Formula & Space group & System & Functional & Near-Fermi-level density of states (DOS, window half-width ≈ 0.2 eV) [states/eV per atom] & Energy relative to the unstrained structure [meV atom⁻¹] & ⟨σ$_∥$⟩ (tension positive) [GPa] \\
\hline
ordered PtSi$_{0.25}$Ge$_{0.75}$ & Pm & +2% biaxial strain parallel to (100) & optB88-vdW & 0.331 & 6.997 & 3.074 \\